DFT results

Formula	Space group	Case	Theory	Remark	Result
hexagonal Nb2PbC	P6_3/mmc	-	PET-OMAD-S (machine-learned potential)	without LO-TO splitting	highest phonon wavenumber at q = 0 (without LO–TO splitting) 625 cm⁻¹
tetragonal Zr4Pd5In	P4/mmm	-	BLYP	doubtful: it includes the strain energy of another functional's geometry	formation energy -0.58 eV atom⁻¹
orthorhombic Mg4La2PtLi	Amm2	-	GGA-PBEsol	-	Debye temperature from elastic constants 242.0 K
tetragonal Sc2CoGa	P4/mmm	-	GGA-PBEsol	-	incompressibility 101 GPa
Nb2NiBi	P21/m	+1% biaxial strain in the (010) plane, other dimensions held	AM05	-	N(E) within ~0.2 eV of EF 0.866 states/eV per atom
cubic PbVO3	Pm-3m	-	LDA+U	-	magnetization M 0.20 μB per atom
orthorhombic Mn3B	Pnma	-	DFT-LDA	doubtful	N(E) within ~0.4 eV of EF 1.301 states/eV per atom; spin polarization P close to the Fermi level 6.04 %; maximum local spin moment 2.550 Bohr magnetons
In2Hf3N4	P-3m1	-	PET-OMat-S (machine-learned potential)	-	average volume per atom 13.8 Å³ per atom
tetragonal Co4PdAl5	P4/mmm	-	MVS	-	N(E) within ~0.2 eV of EF 0.367 states/eV per atom
KUCuS3	Cmcm	+0.5% uniaxial strain along [001]	r2SCAN meta-GGA	-	N(E) within ~0.4 eV of EF 0.314 states/eV per atom; spin polarization P close to the Fermi level 99.98 %; maximum local spin moment 2.074 Bohr magnetons
YbPd2Pt	P4/mmm	-0.8% biaxial strain in the (001) plane	LDA+SOC	-	calculated band-gap energy 0.00 eV
BaAg2SnSi	I4mm	-	PET-OMat-S (machine-learned potential)	-	incompressibility 52 GPa